Simulation summary

ordered Sn0.5Ge0.5Se2 [No. 10], +3% biaxial strain in the (100) plane, other dimensions held | DFT-LDA | average in-plane stress (σxx + σyy)/2 (tensile > 0): 4.063 GPa
GaAlO3 [No. 161], -1% biaxial strain in the (0001) plane | DFT (PBE) (remark: doubtful) | average in-plane stress (σxx + σyy)/2 (tensile > 0): -4.977 GPa
ordered Si0.0625Ge0.9375 [No. 156], -1% biaxial strain in the (0001) plane | DFT (PBEsol) | average in-plane stress (σxx + σyy)/2 (tensile > 0): -1.688 GPa
4H-Ge [P63/mmc], -2% biaxial strain in the (0001) plane | DFT (PBEsol) | average in-plane stress (σxx + σyy)/2 (tensile > 0): -3.516 GPa
wurtzite GaN [P63mc], +4.5% biaxial strain in the (0001) plane, other dimensions held | DFT (PBEsol) (remark: doubtful) | average in-plane stress (σxx + σyy)/2 (tensile > 0): 17.01 GPa
V3MoO6 [No. 146], +2.4% biaxial strain in the (0001) plane | DFT (r2SCAN) | average in-plane stress (σxx + σyy)/2 (tensile > 0): 5.174 GPa
SnPbSeTe [No. 11], +2.4% biaxial strain in the (100) plane, other dimensions held | DFT (PBEsol) | average in-plane stress (σxx + σyy)/2 (tensile > 0): 2.134 GPa
ordered KCl0.5Br0.5 [No. 166], -1% biaxial strain in the (0001) plane | DFT (PBEsol) | average in-plane stress (σxx + σyy)/2 (tensile > 0): -0.246 GPa
Ag5CuSn2 [No. 6], +2% biaxial strain in the (001) plane | DFT (PBE) (remark: doubtful) | average in-plane stress (σxx + σyy)/2 (tensile > 0): 2.309 GPa
CoCuSn2 [P-3m1], -2.4% biaxial strain in the (11-20) plane, other dimensions held | DFT (PBEsol) (remark: doubtful) | average in-plane stress (σxx + σyy)/2 (tensile > 0): -7.098 GPa
ordered Ge0.5Si2.5N4 [No. 6], +2% biaxial strain in the (001) plane, other dimensions held | DFT (PBEsol) | average in-plane stress (σxx + σyy)/2 (tensile > 0): 10.22 GPa
AuAgTe4 [P2/c], -4.5% biaxial strain in the (100) plane, other dimensions held | DFT (PBEsol) | average in-plane stress (σxx + σyy)/2 (tensile > 0): -3.479 GPa
In3GaO6 [R3], +3% biaxial strain in the (0001) plane | DFT (PBE) | average in-plane stress (σxx + σyy)/2 (tensile > 0): 8.983 GPa
FeAsS (iron arsenic sulfide) [No. 14], -2.25% biaxial strain in the (001) plane, other dimensions held | DFT (PBEsol) | average in-plane stress (σxx + σyy)/2 (tensile > 0): -11.26 GPa
beta-Ge3N4 [P63/m], +1% biaxial strain in the (0001) plane | DFT (PBE) | average in-plane stress (σxx + σyy)/2 (tensile > 0): 3.855 GPa
chalcopyrite zinc silicon arsenide, -1% biaxial strain in the (100) plane | DFT (PBEsol) (remark: doubtful) | average in-plane stress (σxx + σyy)/2 (tensile > 0): -1.417 GPa